According to DFT (PBEsol), anatase TiO2 with 1 Lu for Ti and 1 interstitial H in 16 formula units (lowest arrangement found, stress-free) (remark: the same calculation in r2SCAN+rVV10 missed its lab check; the rutile cell can't hold a distortion that may lower it; these methods wrongly put other TiO2 phases below rutile) has a total energy with respect to the rutile phase of -49.6 meV per formula unit. According to r2SCAN+rVV10, an α-PbO2-type TiO2 supercell of 16 formula units with 1 Ti replaced by Gd and another 1 by Ta (lowest arrangement found, stress-free) (remark: this method missed its lab check; the rutile cell can't hold a distortion that may lower it; the α-PbO2-type cell is partly reconstructed; these methods wrongly put other TiO2 phases below rutile; the α-PbO2-type cell's phonons weren't tested) has a total energy with respect to the rutile phase of -57.6 meV per formula unit. At the DFT (PBEsol) level, an α-PbO2-type TiO2 supercell of 16 formula units with 1 Ti replaced by Y and another 1 by V (lowest arrangement found, stress-free) (remark: the same calculation in r2SCAN+rVV10 missed its lab check; the rutile cell can't hold a distortion that may lower it; these methods wrongly put other TiO2 phases below rutile; the α-PbO2-type cell's phonons weren't tested) shows a total energy with respect to the rutile phase of -35.2 meV per formula unit.